Relaxed structures from a DFT study of these cases:
- Mo(CO)6 adsorbed on GaN(0001), with OH on three in four of the top Ga atoms and H2O on the rest
- the reaction Mo(CO)6 → Mo(CO)5* + CO on GaN(0001), with OH on three in four of the top Ga atoms and H2O on the rest

They can include metastable forms and reference structures, such as a clean host or a free molecule. Learned potentials proposed many of the starting structures, and made any amorphous part.

A slab (C5Ga48H24MoN48O17), relaxed in r2SCAN+rVV10 with the first 57 atoms held:
143
Lattice="11.0056 0 0 -5.5028 9.5311 0 0 0 32.5" pbc="T T F"
H 1.828 0.011 6
H -0.904 1.588 6.001
H 1.827 3.166 6.001
H 7.331 3.188 6
H 4.599 4.765 6.001
H 7.33 6.343 6
H 1.828 6.365 6.001
H -0.904 7.942 6.001
H 1.828 9.52 6.001
N 7.339 0.003 7.021
N 4.586 1.588 6.954
N 10.085 1.588 7.021
N 1.836 3.18 7.021
N 7.339 3.174 7.02
N -0.917 4.766 6.954
N 4.582 4.765 7.021
N -3.667 6.357 7.02
N 1.836 6.351 7.021
N -0.921 7.942 7.021
N 4.586 7.943 6.954
N -3.667 9.528 7.02
Ga 3.708 0.068 7.604
Ga 0.917 1.588 7.64
Ga 6.341 1.589 7.604
Ga 3.708 3.109 7.604
Ga -1.795 3.245 7.604
Ga 0.839 4.766 7.604
Ga 6.42 4.765 7.64
Ga -1.795 6.286 7.604
Ga 3.708 6.422 7.604
Ga 0.917 7.943 7.641
Ga 6.342 7.943 7.604
Ga 3.708 9.463 7.604
N 3.668 0 9.56
N 9.171 0 9.56
N 0.917 1.589 9.56
N 6.42 1.589 9.56
N -1.834 3.177 9.56
N 3.668 3.177 9.56
N 0.917 4.766 9.56
N 6.42 4.766 9.56
N -1.834 6.354 9.56
N 3.668 6.354 9.56
N -4.586 7.943 9.56
N 0.917 7.943 9.56
Ga 1.834 0 10.198
Ga 7.337 0 10.198
Ga -0.917 1.589 10.198
Ga 4.586 1.589 10.198
Ga 1.834 3.177 10.198
Ga 7.337 3.177 10.198
Ga -0.917 4.766 10.198
Ga 4.586 4.766 10.198
Ga -3.669 6.354 10.198
Ga 1.834 6.354 10.198
Ga -0.917 7.943 10.198
Ga 4.586 7.943 10.198
N -0.915 1.606 12.136
N 1.837 3.176 12.146
N 7.334 3.163 12.14
N -0.918 4.769 12.149
N 4.588 4.77 12.141
N 7.342 6.342 12.133
N 1.825 6.352 12.145
N -0.911 7.945 12.144
N 4.585 7.952 12.132
N -3.667 9.529 12.129
N 1.826 9.522 12.146
N 4.588 1.591 12.151
Ga 9.17 0.018 12.766
Ga 0.918 1.58 12.779
Ga 6.42 1.578 12.813
Ga 3.673 3.18 12.785
Ga 9.162 3.189 12.802
Ga 0.912 4.761 12.801
Ga 6.429 4.753 12.78
Ga -1.832 6.36 12.8
Ga 3.663 6.367 12.766
Ga -4.58 7.935 12.761
Ga 0.915 7.936 12.821
Ga -1.836 9.53 12.791
N 3.657 0.002 14.726
N 9.184 0.033 14.696
N 0.927 1.573 14.711
N 9.149 3.198 14.749
N 6.428 4.739 14.712
N -1.84 6.367 14.741
N 3.675 6.385 14.708
N 6.425 7.925 14.688
N 6.419 1.56 14.772
N 3.678 3.199 14.754
N 0.916 4.745 14.76
N 0.919 7.918 14.775
Ga 1.834 3.154 15.313
Ga 4.606 4.797 15.286
Ga 4.603 7.976 15.265
Ga -0.908 1.615 15.356
Ga 4.574 1.574 15.373
Ga 7.334 3.162 15.417
Ga -0.934 4.78 15.408
Ga 1.85 6.333 15.405
Ga 7.332 6.346 15.355
Ga -0.932 7.951 15.408
Ga -3.674 9.51 15.372
Ga 1.863 9.503 15.395
O -0.622 1.856 17.145
O 4.394 1.706 17.215
O 1.968 2.842 17.238
O -0.966 5.088 17.21
O 4.682 5.082 17.188
O 2.255 6.123 17.186
O 6.992 6.302 17.166
O -1.019 8.243 17.213
O 4.695 8.223 17.18
O -3.945 9.417 17.194
O 2.325 9.384 17.174
O 7.139 3.083 17.268
H 2.837 2.364 17.429
H 6.3 2.608 17.406
H 5.535 5.606 17.383
H 3.86 8.728 17.42
H 5.546 8.738 17.386
H 1.209 2.282 17.531
H 3.843 5.562 17.454
H 4.422 0.814 17.601
H 7.663 5.768 17.614
H -3.299 8.812 17.588
H 9.581 1.797 17.679
H -0.881 4.27 17.716
H 1.528 5.769 17.713
H -0.963 7.426 17.727
H 1.648 9.003 17.746
Mo 7.522 3.267 19.622
C 7.034 1.29 19.778
C -1.504 2.844 19.801
C 5.529 3.745 19.824
C -2.93 5.229 19.771
O 6.754 0.195 19.978
O -2.575 6.295 20.006
O -0.403 2.66 20.078
O 4.442 3.994 20.078
C 7.573 3.282 21.574
O 7.595 3.284 22.725

A slab (C5Ga48H24MoN48O17), relaxed in r2SCAN+rVV10 with the first 57 atoms held:
143
Lattice="11.0056 0 0 -5.5028 9.5311 0 0 0 32.5" pbc="T T F"
H 1.828 0.011 6
H -0.904 1.588 6.001
H 1.827 3.166 6.001
H 7.331 3.188 6
H 4.599 4.765 6.001
H 7.33 6.343 6
H 1.828 6.365 6.001
H -0.904 7.942 6.001
H 1.828 9.52 6.001
N 7.339 0.003 7.021
N 4.586 1.588 6.954
N 10.085 1.588 7.021
N 1.836 3.18 7.021
N 7.339 3.174 7.02
N -0.917 4.766 6.954
N 4.582 4.765 7.021
N -3.667 6.357 7.02
N 1.836 6.351 7.021
N -0.921 7.942 7.021
N 4.586 7.942 6.954
N -3.667 9.528 7.02
Ga 3.708 0.068 7.604
Ga 0.917 1.588 7.64
Ga 6.341 1.589 7.604
Ga 3.708 3.109 7.604
Ga -1.795 3.245 7.604
Ga 0.839 4.766 7.604
Ga 6.42 4.765 7.64
Ga -1.795 6.286 7.604
Ga 3.708 6.422 7.604
Ga 0.917 7.942 7.641
Ga 6.342 7.943 7.604
Ga 3.708 9.463 7.604
N 3.668 0 9.56
N 9.171 0 9.56
N 0.917 1.588 9.56
N 6.42 1.588 9.56
N -1.834 3.177 9.56
N 3.668 3.177 9.56
N 0.917 4.766 9.56
N 6.42 4.766 9.56
N -1.834 6.354 9.56
N 3.668 6.354 9.56
N -4.586 7.943 9.56
N 0.917 7.943 9.56
Ga 1.834 0 10.198
Ga 7.337 0 10.198
Ga -0.917 1.588 10.198
Ga 4.586 1.588 10.198
Ga 1.834 3.177 10.198
Ga 7.337 3.177 10.198
Ga -0.917 4.766 10.198
Ga 4.586 4.766 10.198
Ga -3.668 6.354 10.198
Ga 1.834 6.354 10.198
Ga -0.917 7.943 10.198
Ga 4.586 7.943 10.198
N -0.915 1.602 12.134
N 1.838 3.172 12.137
N 7.333 3.165 12.148
N -0.918 4.77 12.14
N 4.588 4.771 12.143
N 7.337 6.339 12.135
N 1.828 6.359 12.142
N -0.912 7.94 12.143
N 4.585 7.955 12.135
N -3.665 9.526 12.127
N 4.594 1.591 12.153
N 1.824 9.528 12.155
Ga 9.169 0.02 12.774
Ga 0.92 1.577 12.773
Ga 6.42 1.584 12.834
Ga -1.836 3.19 12.796
Ga 3.672 3.178 12.781
Ga 0.915 4.762 12.781
Ga 6.425 4.753 12.792
Ga -1.836 6.355 12.796
Ga 3.664 6.369 12.766
Ga -4.579 7.934 12.763
Ga 0.911 7.938 12.82
Ga -1.833 9.529 12.787
N 3.664 -0.001 14.715
N 9.183 0.037 14.711
N 0.933 1.568 14.701
N -1.841 3.198 14.735
N 3.672 3.196 14.738
N 6.416 4.739 14.735
N 0.922 4.75 14.72
N -1.849 6.352 14.735
N 3.673 6.391 14.711
N 6.426 7.925 14.695
N 6.418 1.569 14.817
N 0.908 7.921 14.778
Ga 1.827 3.163 15.299
Ga 4.587 4.789 15.29
Ga 4.604 7.978 15.272
Ga -0.896 1.624 15.353
Ga 4.559 1.581 15.395
Ga 7.346 3.162 15.432
Ga -0.917 4.776 15.402
Ga 1.84 6.332 15.383
Ga 7.327 6.342 15.362
Ga -0.948 7.943 15.396
Ga -3.662 9.513 15.367
Ga 1.86 9.498 15.408
O -0.563 1.879 17.138
O 4.16 1.693 17.188
O 1.899 2.902 17.213
O 4.459 5.017 17.199
O -0.672 5.15 17.177
O 2.17 6.114 17.187
O 6.993 6.081 17.172
O -1.159 8.142 17.207
O 4.69 8.209 17.197
O -3.9 9.335 17.186
O 2.3 9.361 17.19
O 7.479 3.378 17.268
H 2.745 2.349 17.394
H 7.392 4.349 17.391
H 3.557 5.488 17.39
H 5.536 8.698 17.436
H 1.077 2.394 17.46
H 5.226 5.549 17.514
H 3.865 8.715 17.461
H 1.41 5.685 17.61
H -3.082 8.986 17.574
H 4.307 0.857 17.653
H 9.653 2.025 17.676
H -0.943 7.315 17.663
H 1.619 8.965 17.746
H -0.874 4.407 17.754
H -3.564 6.703 17.756
C 6.139 1.34 19.499
O 5.426 0.443 19.592
C 8.888 1.361 19.641
Mo 7.5 2.849 19.567
O 9.59 0.474 19.85
C 6.004 4.222 19.859
C -2.114 4.307 19.922
O 5.18 4.961 20.153
O -1.36 5.106 20.253
C 7.471 2.621 21.508
O 7.446 2.492 22.652

A slab (Ga48H24N48O12), relaxed in r2SCAN+rVV10 with the first 57 atoms held:
132
Lattice="11.0056 0 0 -5.5028 9.5311 0 0 0 32.5" pbc="T T F"
H 1.828 0.011 6
H -0.904 1.588 6.001
H 1.827 3.166 6.001
H 7.331 3.188 6
H 4.599 4.765 6.001
H 7.33 6.343 6
H 1.828 6.365 6.001
H -0.904 7.942 6.001
H 1.828 9.52 6.001
N 7.339 0.003 7.021
N 4.586 1.588 6.954
N 10.085 1.588 7.021
N 1.836 3.18 7.021
N 7.339 3.174 7.02
N -0.917 4.766 6.954
N 4.582 4.765 7.021
N -3.667 6.357 7.02
N 1.836 6.351 7.021
N -0.921 7.942 7.021
N 4.586 7.942 6.954
N -3.667 9.528 7.02
Ga 3.708 0.068 7.604
Ga 0.917 1.588 7.64
Ga 6.341 1.589 7.604
Ga 3.708 3.109 7.604
Ga -1.795 3.245 7.604
Ga 0.839 4.766 7.604
Ga 6.42 4.765 7.64
Ga -1.795 6.286 7.604
Ga 3.708 6.422 7.604
Ga 0.917 7.942 7.64
Ga 6.342 7.943 7.604
Ga 3.708 9.463 7.604
N 3.668 0 9.56
N 9.171 0 9.56
N 0.917 1.588 9.56
N 6.42 1.588 9.56
N -1.834 3.177 9.56
N 3.668 3.177 9.56
N 0.917 4.766 9.56
N 6.42 4.766 9.56
N -1.834 6.354 9.56
N 3.668 6.354 9.56
N -4.586 7.943 9.56
N 0.917 7.943 9.56
Ga 1.834 0 10.198
Ga 7.337 0 10.198
Ga -0.917 1.588 10.198
Ga 4.586 1.588 10.198
Ga 1.834 3.177 10.198
Ga 7.337 3.177 10.198
Ga -0.917 4.766 10.198
Ga 4.586 4.766 10.198
Ga -3.668 6.354 10.198
Ga 1.834 6.354 10.198
Ga -0.917 7.943 10.198
Ga 4.586 7.943 10.198
N -0.916 1.593 12.136
N 4.582 1.598 12.142
N 1.835 3.181 12.149
N 7.336 3.163 12.134
N -0.916 4.762 12.144
N 4.585 4.773 12.136
N 7.341 6.345 12.131
N -0.901 7.947 12.144
N 4.581 7.947 12.135
N -3.67 9.53 12.135
N 1.83 9.521 12.149
N 1.827 6.357 12.157
Ga 3.675 0.003 12.771
Ga 9.171 0.007 12.793
Ga 0.913 1.588 12.773
Ga 6.416 1.578 12.801
Ga 3.675 3.19 12.792
Ga 9.165 3.176 12.796
Ga 6.421 4.748 12.768
Ga 0.91 4.768 12.807
Ga -1.824 6.357 12.771
Ga 3.668 6.363 12.795
Ga 0.924 7.944 12.842
Ga 6.414 7.933 12.755
N 3.665 0.009 14.708
N 9.183 0.016 14.725
N 0.925 1.58 14.717
N 6.396 1.574 14.739
N 9.158 3.172 14.736
N 6.429 4.746 14.692
N -1.826 6.364 14.709
N 3.678 6.38 14.731
N 6.426 7.922 14.697
N 3.677 3.215 14.75
N 0.899 4.755 14.774
N 0.92 7.941 14.817
Ga 1.842 3.174 15.312
Ga 7.345 6.333 15.254
Ga -3.667 9.517 15.268
Ga 7.355 0.02 15.441
Ga -0.916 1.594 15.384
Ga 4.573 1.6 15.371
Ga 7.326 3.158 15.39
Ga -0.952 4.765 15.385
Ga 4.612 4.807 15.374
Ga 1.859 6.34 15.429
Ga -0.936 7.957 15.383
Ga 4.593 7.964 15.367
O 7.625 0.174 17.235
O 4.228 1.673 17.188
O -0.55 1.905 17.172
O 1.928 2.852 17.226
O 7.333 3.08 17.221
O -1.19 5.032 17.202
O 4.978 4.961 17.181
O 2.221 6.141 17.202
O 7.284 6.137 17.19
O -1.348 8.132 17.185
O 4.941 8.164 17.17
O -3.737 9.273 17.194
H 2.782 2.316 17.399
H -2.949 5.56 17.428
H 6.394 5.66 17.374
H -2.942 8.705 17.416
H -4.627 8.802 17.383
H 7.405 1.086 17.495
H 1.109 2.343 17.474
H 4.403 0.822 17.615
H 6.45 3.273 17.567
H 4.22 5.383 17.617
H 4.157 8.475 17.644
H 9.756 1.579 17.75
H -1.134 4.178 17.653
H 1.466 5.862 17.73
H -1.119 7.337 17.682

A slab (C5Ga48H24MoN48O17), relaxed in r2SCAN+rVV10 with the first 57 atoms held:
143
Lattice="11.0056 0 0 -5.5028 9.5311 0 0 0 32.5" pbc="T T F"
H 1.828 0.011 6
H -0.904 1.588 6.001
H 1.827 3.166 6.001
H 7.331 3.188 6
H 4.599 4.765 6.001
H 7.33 6.343 6
H 1.828 6.365 6.001
H -0.904 7.942 6.001
H 1.828 9.52 6.001
N 7.339 0.003 7.021
N 4.586 1.588 6.954
N 10.085 1.588 7.021
N 1.836 3.18 7.021
N 7.339 3.174 7.02
N -0.917 4.766 6.954
N 4.582 4.765 7.021
N -3.667 6.357 7.02
N 1.836 6.351 7.021
N -0.921 7.942 7.021
N 4.586 7.943 6.954
N -3.667 9.528 7.02
Ga 3.708 0.068 7.604
Ga 0.917 1.588 7.64
Ga 6.341 1.589 7.604
Ga 3.708 3.109 7.604
Ga -1.795 3.245 7.604
Ga 0.839 4.766 7.604
Ga 6.42 4.765 7.64
Ga -1.795 6.286 7.604
Ga 3.708 6.422 7.604
Ga 0.917 7.943 7.641
Ga 6.342 7.943 7.604
Ga 3.708 9.463 7.604
N 3.668 0 9.56
N 9.171 0 9.56
N 0.917 1.589 9.56
N 6.42 1.589 9.56
N -1.834 3.177 9.56
N 3.668 3.177 9.56
N 0.917 4.766 9.56
N 6.42 4.766 9.56
N -1.834 6.354 9.56
N 3.668 6.354 9.56
N -4.586 7.943 9.56
N 0.917 7.943 9.56
Ga 1.834 0 10.198
Ga 7.337 0 10.198
Ga -0.917 1.589 10.198
Ga 4.586 1.589 10.198
Ga 1.834 3.177 10.198
Ga 7.337 3.177 10.198
Ga -0.917 4.766 10.198
Ga 4.586 4.766 10.198
Ga -3.669 6.354 10.198
Ga 1.834 6.354 10.198
Ga -0.917 7.943 10.198
Ga 4.586 7.943 10.198
N -0.91 1.601 12.13
N 1.834 3.173 12.142
N 7.334 3.162 12.144
N -0.919 4.773 12.14
N 4.588 4.769 12.14
N 7.337 6.338 12.132
N 1.828 6.356 12.141
N -0.913 7.944 12.146
N 4.584 7.955 12.132
N -3.661 9.525 12.134
N 4.588 1.59 12.16
N 1.824 9.53 12.151
Ga 9.17 0.021 12.769
Ga 0.92 1.575 12.779
Ga 6.419 1.584 12.831
Ga -1.833 3.187 12.79
Ga 3.668 3.182 12.784
Ga 0.911 4.764 12.785
Ga 6.427 4.751 12.787
Ga -1.838 6.357 12.797
Ga 3.666 6.367 12.763
Ga 0.915 7.938 12.812
Ga 6.425 7.931 12.763
Ga -1.832 9.527 12.804
N 9.183 0.041 14.7
N 0.934 1.565 14.71
N -1.832 3.196 14.721
N 3.663 3.207 14.745
N 6.42 4.732 14.723
N 0.912 4.755 14.732
N -1.851 6.362 14.737
N 3.674 6.387 14.704
N 6.422 7.916 14.689
N 6.414 1.571 14.811
N 0.917 7.923 14.764
N -1.836 9.526 14.757
Ga 1.819 3.165 15.306
Ga 4.596 4.795 15.294
Ga 4.598 7.979 15.266
Ga -0.9 1.621 15.365
Ga 4.558 1.597 15.399
Ga 7.358 3.166 15.421
Ga -0.927 4.774 15.387
Ga 1.847 6.333 15.383
Ga 7.32 6.338 15.373
Ga -0.926 7.942 15.395
Ga -3.679 9.502 15.375
Ga 1.864 9.503 15.396
O -0.615 1.796 17.168
O 4.193 1.81 17.187
O 1.82 2.916 17.225
O 7.689 3.34 17.218
O -0.768 5.078 17.197
O 4.602 5.092 17.203
O 2.206 6.094 17.171
O 6.993 6.298 17.193
O 4.641 8.218 17.181
O -3.974 9.33 17.184
O 2.265 9.321 17.183
O -0.935 7.83 17.251
H 2.658 2.395 17.442
H 3.722 5.545 17.423
H 5.397 5.669 17.413
H -0.938 6.856 17.401
H 3.796 8.723 17.407
H 5.479 8.752 17.386
H 0.991 2.411 17.471
H -3.468 8.581 17.536
H 9.587 2.094 17.616
H 7.43 5.517 17.57
H 1.496 5.625 17.63
H 4.347 1.028 17.738
H -1.343 4.494 17.708
H 1.619 8.801 17.681
H 7.063 2.91 17.813
C 5.891 0.554 19.433
O 6.526 1.508 19.529
Mo -0.802 8.439 19.525
C 3.104 0.179 19.662
C -2.024 6.811 19.849
C 0.835 7.239 19.815
O 2.278 0.929 19.925
O -2.68 5.907 20.096
O 1.726 6.601 20.146
C -0.72 8.702 21.461
O -0.673 8.851 22.601
